Task: estimate the r2SCAN+rVV10 and r2SCAN result for BaYAuTe2Se in Cmcm.
Answer: wavenumber ν̃ of the most intense IR line 119 cm-1, maximum IR mode intensity 421 km/mol, total IR intensity 1275 km/mol and highest LO frequency of the IR-active modes 190 cm-1

Q: What does r²SCAN give for double perovskite strontium copper tellurate?
A: The c_v at 298 K is 0.433 kJ/(kg K).

Q: What does r2SCAN and PBEsol+U give for MnSc2Se2S2 in Cm?
A: The highest LO frequency of the IR-active modes is 360 cm-1.

Q: What does r²SCAN give for AgHfSi₂O₇ in C2 (at 300 K)?
A: The intragrain lattice thermal conductivity along a for a grain size of 100 nm is 1.9 W/(m K), the intragrain lattice thermal conductivity along b for a grain size of 100 nm is 1.7 W/(m K) and the phonon thermal conductivity in the c direction inside one 100 nm grain is 2.1 W/(m K).